First-principles data

| compound | space group | functional | average volume per atom [Å3/atom] |
|---|---|---|---|
| MnSb2Se5 | P21/m, #11 | HSE06+D3 | 25.0 |
| CoLiTe | F-43m, #216 | r²SCAN | 20.1 |
| C6Mo4ReW | P-62m, #189 | r²SCAN | 10.3 |
| CCrTa | R-3m, #166 | r²SCAN | 12.5 |